Computed values

r2SCAN gives the recoil ejection of HBr from the surface of HBr-modified monoclinic HfO2(-111) (6.9 HBr/nm², starting from the bare surface) (HBr kicked as a whole along the outward surface normal, no covalent bonds to the surface, Br outermost, 1.31 nm² cell, 0 K) (remark: not checked against measurements) a frozen-atom removal energy (to take neutral HBr far away with every atom frozen) of 0.36 eV.